Task: estimate the r²SCAN+rVV10 result for MoTe2(001) [P21/m]/AlF3(11-20) [R-3c] (remark: this method failed a lab check: work of separation).
Answer: ideal work of separation 0.183 J/m^2

Task: estimate the r²SCAN+rVV10 result for Ag2SiS3(001) [P21/c]/BeS(100) [F-43m].
Answer: ideal work of separation 0.972 J/m^2, d_min (film–substrate) 2.04 Å and interface dipole (ID) -0.438 eV

Task: estimate the r²SCAN+rVV10 result for P-4m2 Ga2AsP(100) [zincblende (110)] on Fd-3m Si(110).
Answer: ideal work of separation 2.80 J/m^2, d_min (film–substrate) 2.28 Å and interface dipole (ID) -0.192 eV

Q: What does r²SCAN+rVV10 give for InSe(0001) [P63/mmc]/La2O3(0001) [P-3m1], fit 3?
A: The ideal work of separation is 0.297 J/m^2, the d_min (film–substrate) is 3.14 Å and the interface dipole (ID) is 0.0360 eV.